DFT results

formula; space group; case; functional; theoretical Eg^dir [eV]
ordered Sn0.5Ge0.5Se; Pmc2_1; free-standing 2D crystal, 3 monolayers; HSE06@PBE; 1.150